Simulation summary

r2SCAN+D3(BJ) predicts that CH$_{7}$N$_{7}$O$_{4}$ [Pc, #7] (under biaxial strain of +1.2% in the (001) plane) (remark: doubtful) has an electron effective mass of 7.15 electron masses. r2SCAN predicts that RbH3Cu2S2O10 [C2/m] (remark: not the ground state; doubtful) has an electron effective mass of 9.32 electron masses.